silicon, substitutional gold, overall spin moment 1 μB when the defect charge is 0, 0 μB when it is -1 by HISS (remark: the spin is unsure) => ΔQ (0/-1) 2.19 amu^½ Å, maximum ionic displacement between the 0 and -1 charge states 0.12 Å
β-Si3N4 in P63/m, interstitial Rh, net spin 1 μB at charge -2 and 0 μB at charge -3 by HISS (remark: one charge is never the lowest (negative U); the same atoms are lower as another defect) => ΔQ (-2/-3) 2.05 amu^½ Å, maximum ionic displacement between the -2 and -3 charge states 0.27 Å
gallium(III) nitride, substitutional mercury impurity at the gallium site, overall spin moment 1 μB when the defect charge is 0, 0 μB when it is -1 by DD-r2SCAN => ΔQ (0/-1) 2.07 amu^½ Å, maximum ionic displacement between the 0 and -1 charge states 0.12 Å
H interstitial near where pseudomorphic Al$_{0.25}$Ga$_{0.75}$N meets the (0001) face of GaN, GaN side of interface 1 ((0001) Ga face, adjoining Al$_{0.25}$Ga$_{0.75}$N), distance 2.7 Å, bonded neighbors 1 N for charge +1 and 3 Ga for charge -1 by hybrid DFT (HSE06) (remark: one site in one model; its depth differs with its charge; this method missed its lab check; includes rebonding) => ΔQ (+1/-1) 7.6 amu^½ Å